Calculated properties

Q: What does CCSD(T)//ωB97X-D3(BJ) give for gaseous BH2Br (name: bromoborane) (remark: not checked against measurements)?
A: The vertical EA is 0.01 eV, the EA (adiabatic) is 0.25 eV and the anion VDE is 0.78 eV.

Q: What does DFT-HSE06 give for O on N's site next to Si on N's site in β-Si3N4 (P63/m) (in its lowest form at each charge) (remark: not checked against measurements)?
A: The formation energy change ΔE$_{form}$ of the defect in charge state 0 for a -1.5% hydrostatic change in cell volume is 249 meV, the formation energy change ΔE$_{form}$ of the defect in charge state 0 for a +1.5% hydrostatic change in cell volume is -261 meV, the formation energy at -2% (001) biaxial strain relative to the unstrained crystal, q = 0 is 363 meV, the E$_{form}$(ε = -1%) − E$_{form}$(ε = 0), uniaxial σ ∥ [100], q = 0, lowest-energy orientation is -108 meV and the E$_{form}$(ε = +1%) − E$_{form}$(ε = 0), uniaxial σ ∥ [100], q = 0, lowest-energy orientation is -177 meV.

Q: What does PBE0-D3(BJ)/SMD//B3LYP-D4 give for the aqueous cleavage of the B-O bond of B(OH)2-OSi(OH)3 (a cluster model of borosilicate glass) by H2O2 (keeping its O-O bond) (3 further explicit waters, etchant at 1 mol/L, associative path) (remark: this method missed its lab check)?
A: The largest free energy barrier at 25 °C measured from the reactants or any preceding minimum is 56.9 kJ mol⁻¹ and the log10 of the Eyring rate constant per bond (s⁻¹) at 25 °C and 1 M etchant is 2.8.

Task: estimate the optB88-vdW//rev-vdW-DF2 result for CNC(CH3)(O)NC(ads) → CNC(CH3)NC(ads) + O(ads) on the Rh(111) surface (remark: the same calculation in rev-vdW-DF2 missed its lab check).
Answer: E$_{TS}$ − E$_{IS}$, with the adsorbed reactant as initial state 0.20 eV

Q: What does HISS give for oxygen vacancy near the Al$_2$O$_3$/Al$_{0.25}$Ga$_{0.75}$N(0001) interface (Al$_2$O$_3$/Al$_{0.25}$Ga$_{0.75}$N interface #1 (Ga-polar, (0001)), 4.8 Å on the amorphous Al$_2$O$_3$ side, bonded to 3 Al) (remark: one site in one model; the same calculation in HSE06 missed its lab check)?
A: The (+1/0) charge transition level above the VBM of Al$_{0.25}$Ga$_{0.75}$N is 3.12 eV.

Q: What does scalar-relativistic CCSD(T) give for the Rb + Pt system (two neutral atoms in free space) (lowest electronic state found, head-on collision, vs. center-of-mass energy) (remark: not checked against measurements)?
A: The internuclear separation at closest approach for E = 300 eV is 0.950 Å, the internuclear separation at closest approach for E = 1000 eV is 0.707 Å and the internuclear separation at closest approach for E = 3000 eV is 0.518 Å.

Q: What does RPBE//r2SCAN+rVV10 give for the Mo(110) surface carrying 4.8 adsorbed bromine atoms per nm², with no termination before adsorption (cell area 0.84 nm²) (remark: r2SCAN+rVV10 missed its lab check on level shifts)?
A: The WF is 4.20 eV and the shift in work function (ΔΦ) caused by the surface modification is -0.18 eV.

Task: estimate the r2SCAN+rVV10//PBE0-D3(BJ) result for the gas-phase reaction CH3CH(CH3)NCHCHNH → CH3CHCH2 + NHCHCHNH (remark: not checked against measurements).
Answer: ΔH$_{rxn}$ at 298 K 102.6 kJ mol⁻¹

Q: What does DFT (LDA) give for La-doped zinc-blende AlN (25% of cations replaced) (cell and ions relaxed to zero stress, single Al$_{36}$La$_{12}$N$_{48}$ SQS cell) (remark: not checked against measurements)?
A: The total energy relative to the wurtzite structure is 150.7 meV per formula unit.

Task: estimate the r2SCAN+rVV10 result for Gd-doped tetragonal (P42/nmc) ZrO$_2$ with Gd on 6.25% of cation sites and compensating vacancies on 1.56% of O sites (film constrained in plane to the (001) net of the polar phase, biaxially strained by +1%, own lowest-energy orientation, alloy modeled by one Zr$_{30}$Gd$_2$O$_{63}$ SQS).
Answer: Bader charge of Gd (average) 2.22 e, Bader charge of Zr (average) 2.69 e and Bader charge of O (average) -1.35 e

Q: What does DFT-HSE06 give for Lu$_3$SnC (Pm-3m) (after r2SCAN structural relaxation)?
A: The G/A (ballistic) across (001) is 0.399 ×10¹⁵ S/m², the G/A (ballistic) across (110) is 0.358 ×10¹⁵ S/m² and the G/A (ballistic) across (111) is 0.355 ×10¹⁵ S/m².

Q: What does RPBE//rev-vdW-DF2 give for the loss of SiH$_2$ from cyclo[CH(SiH$_2$)CHCHCHCH](a) to give Cp(a) + SiH$_2$(a) on δ-phase Ni$_2$Si (Ni-terminated (100) surface, cell edges b < a < c) (remark: not checked against measurements)?
A: The ΔE$_{rxn}$ (species adsorbed separately) is 0.23 eV.

Q: What does HSE06 ΔSCF on r2SCAN+rVV10 geometries give for an O atom (bonded to N, and to Al of the surface) of intact adsorbed N2O on amorphous Al$_2$O$_3$ with 7.2 F atoms/nm² (adsorbate coverage of 0.90 per nm²) (remark: its lab check passed, but had no case like this; one small patch, and a learned potential made the glass; the surface is metastable, as it has a lower form)?
A: The O 1s binding energy (referenced to the vacuum level of the adsorbate-free surface, calibrated to one measured line) is 542.74 eV and the O 1s core-level shift with respect to the substrate line is 5.02 eV.

Q: What does scalar-relativistic r2SCAN give for an isolated pair of neutral H and P atoms (lowest electronic state found)?
A: The E(HOMO) at a distance of 0.6 Å is -6.92 eV, the E(HOMO) at a distance of 0.7 Å is -6.77 eV, the E(HOMO) at a distance of 0.8 Å is -6.70 eV, the E(HOMO) at a distance of 0.9 Å is -6.65 eV, the E(HOMO) at a distance of 1 Å is -6.62 eV and the E(HOMO) at a distance of 1.1 Å is -6.60 eV.

Task: estimate the transition-state theory on CCSD(T)//PBE0-D3(BJ) with Lindemann falloff result for the gas-phase reaction SiH3I → SiH2 + HI (remark: the same calculation in ωB97M-V missed its lab check on main-group rates; the saddle lies below the separated products).
Answer: lg(k/s⁻¹) at 300 °C in 100 Pa of N$_2$ -13.5

Q: What does RPBE on r2SCAN+rVV10 geometries give for Mo single atom on a free-standing 1H-WSe$_2$ monolayer with a single O-for-Se substitution in the top Se layer (remark: the same calculation in r2SCAN+rVV10 missed its lab check; a lower state that displaces an atom of the sheet isn't counted)?
A: The adsorption energy at the most stable site, relative to the isolated atom (positive = bound) is 1.24 eV and the energy at the global minimum site vs. adatom on the pristine sheet is -0.99 eV.